* Sr3Ru4Ga4 (I-43m), (110) surface, ending in half a plane of Sr over Ga: r2SCAN WF 2.66 eV
* CaCoN (P42/mmc), (101) surface, ending in half a plane of Co over Ca, from the bulk band edges: r2SCAN E_vac − E_VBM 2.61 eV